HNEt2 adsorbed on α-cristobalite SiO2(101) with 4.9 single silanols per nm², coverage 0.61 per nm², intact by HSE06-D3//r²SCAN+rVV10 (remark: the same calculation in r2SCAN+rVV10 missed its lab check; at best metastable, as a reacted form is lower in r2SCAN+rVV10) => adsorption energy E$_{ads}$ (negative = exothermic) -0.99 eV
H$_2$O adsorbed on H-terminated Si(111), with one H on each top Si atom, molecular adsorption, coverage 0.87 nm⁻² by ωB97M-V//r²SCAN+rVV10 (remark: not checked against measurements) => adsorption energy E$_{ads}$ (negative = exothermic) -0.11 eV
MeOH adsorbed on hydroxylated monoclinic HfO2(-111), with 2.3 terminal OH and 2.3 bridging OH per nm², molecular adsorption, coverage 0.76 nm⁻² by ωB97M-V//r²SCAN+rVV10 (remark: not checked against measurements) => adsorption energy E$_{ads}$ (negative = exothermic) -1.46 eV
H$_2$O adsorbed at the fluorinated (0001) face of α-Al$_2$O$_3$, 15.3 bridging F per square nanometre, molecular adsorption, coverage 0.73 nm⁻² by rev-vdW-DF2//r²SCAN+rVV10 (remark: not checked against measurements) => adsorption energy E$_{ads}$ (negative = exothermic) -0.12 eV